DFT results

| Formula | Space group | Functional | Effective LO phonon energy ħω_LO [meV] |
|---|---|---|---|
| CsY(SeO3)Cl2 | P21/c | r²SCAN+rVV10 and r²SCAN | 31 |
| Cu2CdSiTe2S2 | C2, No. 5 | DFT (r2SCAN) | 27 |
| K2PdP2 | Cmcm | r²SCAN+rVV10 and r²SCAN | 19 |
| Ca3MgS4 | P4/mmm, No. 123 | DFT (r2SCAN) | 29 |
| KIO3 | R3c | DFT (r2SCAN) | 28 |
| InAl3P4 | P-43m, No. 215 | DFT (r2SCAN) | 54 |
| BaPdTeO6 | P312 | DFT (r2SCAN) | 42 |
| Ba2NbN3 | C2/c, No. 15 | DFT (r2SCAN) | 41 |
| ScPSe2S2 | P-1 | r²SCAN+rVV10 and r²SCAN | 36 |
| Cu3TaSe3S | R3m, No. 160 | DFT (r2SCAN) | 35 |
| CaTi2O5 | Cmcm, No. 63 | DFT (r2SCAN) | 81 |
| ZnInON | Pca2_1, No. 29 | DFT (r2SCAN) | 66 |